1. HgB2Si8N8 in P-3m1, No. 164: rVV10 ΔE_f 1.09 eV atom⁻¹
2. MgPt2Ga in I4/mmm: WC volume 14.9 Å^3/atom
3. Ti-Ru-Cu compound Ti3Ru4Cu in R-3m, No. 166: DFT (PBEsol) lowest optical-branch frequency at the BZ center (negative for an imaginary mode) 131.0 cm^-1, 300 K lattice-scattering resistivity in the basal plane 30.45 uOhm cm, phonon-limited electrical resistivity ρ_c at 300 K 35.95 uOhm cm, electron-phonon interaction constant lambda 0.487, mean free path l_e of conduction electrons at 300 K 5.310 nm
4. C5P4 in R3c, at 0.5 GPa: rVV10 volume 20.1 Å^3/atom
5. WZrGe2 in P-6m2: r2SCAN meta-GGA volume 17.5 Å^3/atom
6. PdS6F2 in C2/m, No. 12: rVV10 volume 19.9 Å^3/atom
7. Ca-Zr-Cu compound CaZrCu2 in P4/mmm, No. 123: optB88-vdW ΔE_f -0.15 eV atom⁻¹
8. SrAs2Se4 in P1: r2SCAN meta-GGA crystal density 4.411 g cm⁻³, average nearest-neighbor distance ⟨d_NN⟩ 2.471 Å, cell length a 5.941 Å, b 6.151 Å, unit-cell parameter c 6.221 Å, mean nearest-neighbour distance of Se 2.389 Å
9. ordered Sn0.5Ge0.25Si0.25O2 in Imm2, No. 44: mBEEF (remark: doubtful: it includes the strain energy of another functional's geometry) ΔE_f -2.02 eV atom⁻¹
10. NaPtO6I in P312, No. 149: WC m_e* 1.14 m_e
11. Cu4Si in Im-3m: PET-MAD-S 1.6 (machine-learned potential) G_H 38.42 GPa, VRH Young's modulus 102.8 GPa, elastic stiffness c11 132.6 GPa, elastic stiffness c12 92.12 GPa, elastic stiffness c44 58.97 GPa, Poisson's ratio ν_H in the Hill approximation 0.338
12. SrCaAuP (strontium calcium gold phosphide) in F-43m, No. 216: HSE06 hybrid DFT bulk modulus B 51 GPa
13. Ca6Pd2SbAu3 in Immm, No. 71: HSE06 hybrid DFT volume 24.4 Å^3/atom
14. MgSn2 in R-3m: r2SCAN meta-GGA (remark: without LO-TO splitting) maximum zone-center phonon frequency (no LO-TO splitting) 219 cm^-1
15. Sn6SiO8 in F-43m, No. 216, at 2.5 GPa: HSE06 hybrid DFT lowest optical-branch frequency at the BZ center (negative for an imaginary mode) -80.92 cm^-1
16. MoNi3 in P63/mmc: DFT (PBEsol) DOS within ~0.2 eV of E_F 1.027 states/eV per atom, G_H 102.3 GPa, VRH Young's modulus 270.7 GPa, elastic stiffness c11 413.5 GPa, elastic stiffness c12 211.2 GPa, elastic stiffness c13 148.0 GPa
17. Sc2SbSe in P4/mmm, No. 123, on the lattice of Sc2AsSe: TPSS DOS within ~0.2 eV of E_F 0.392 states/eV per atom, average Fermi velocity 6.191 10⁵ m/s
18. ScRuCo2C (scandium ruthenium cobalt carbide) in P4/mmm, No. 123, +2% biaxial strain in the (001) plane: r2SCAN meta-GGA net magnetic moment μ 0.35 μ_B/atom
19. VCrB2 in Amm2, at 10 GPa: optB86b-vdW DOS within ~0.2 eV of E_F 0.543 states/eV per atom, average Fermi velocity 3.537 10⁵ m/s
20. Sc-Ag-Ga compound Sc3AgGa2 in P4/mmm, No. 123: r2SCAN meta-GGA ΔE_f -0.54 eV atom⁻¹
21. CsInW2O8 in P-3m1, -1% biaxial strain in the (10-10) plane: GAM average high-frequency dielectric constant 2.771, static refractive index n(0) averaged over directions 1.665
22. HfRuAl2 in F-43m: r2SCAN meta-GGA (remark: without LO-TO splitting) maximum zone-center phonon frequency (no LO-TO splitting) 345 cm^-1
23. Mg3Ga2O6 in R3m: evGW0@r²SCAN computed energy band gap 4.78 eV
24. Pb6SiO8 in F-43m, No. 216, on the lattice of Sn6SiO8: HSE06 hybrid DFT computed energy band gap 2.84 eV